Compound & Space group & Theory & Result \\
\hline
orthorhombic TcY$_{3}$O$_{7}$ & No. 20 & DFT-r2SCAN & electrons per atom (filled shells, Y 4d) 1.1; band centre from the valence band top (filled shells, Y 4d) -3.59 eV; electrons per atom (filled shells, Tc 4d) 4.5; band centre from the valence band top (filled shells, Tc 4d) -4.27 eV; electrons per atom (filled shells, O 2p) 4.9; band centre from the valence band top (filled shells, O 2p) -3.24 eV \\
monoclinic InMnCdCl$_{5}$ & No. 15 & r²SCAN+U+rVV10 & electron density of states mass 3.3 m_e; effective density of conduction states at 300 K 1.5e+20 per cm³; distance to the next conduction band of its spin 0.08 eV; hole mass 2.8 m_e; hole density of states mass 3.3 m_e; effective density of valence states at 300 K 1.5e+20 per cm³ \\
KNbO3 & P4mm & r²SCAN + spin-orbit coupling & valence spin splitting 0.00 meV; conduction spin splitting 0.00 meV \\
orthorhombic ReNbSi & No. 46 & DFT-r2SCAN & interband ε2 (3 eV) 25; interband ε2 (5 eV) 12 \\
monoclinic Pa$_{2}$CaSr$_{3}$N$_{6}$ & No. 12 & DFT-HSE06 & calculated least direct gap 1.99 eV; calculated band gap with spin-orbit coupling 1.75 eV; calculated least direct gap with spin-orbit coupling 1.75 eV \\
trigonal IrHgRbCl$_{6}$ & No. 149 & r²SCAN+rVV10 shifted to the HSE06 gap & onset of direct absorption at 1 per μm 3.57 eV; calculated onset above band gap 0.19 eV; onset of direct absorption at 10 per μm 3.64 eV; direct absorption at 589 nm 0.00 per μm; efficiency of an ideal solar cell 0.5 μm thick by direct absorption 0.9 % \\
Ge2Br3F & C2/m & r²SCAN+rVV10 shifted to the HSE06 gap & refractive index at 589 nm (at 19° from c) 1.99; refractive index at 589 nm (along b) 2.30; refractive index at 589 nm (at 41° from a) 2.38 \\
monoclinic AgK$_{2}$Rb$_{3}$F$_{6}$ & No. 12 & DFT-r2SCAN & distance to the next valence band 0.00 eV \\